formula & space group & functional & average volume per atom [Å3/atom] \\
\hline
La3YAl2O9 & P3m1 & PBEsol & 13.3 \\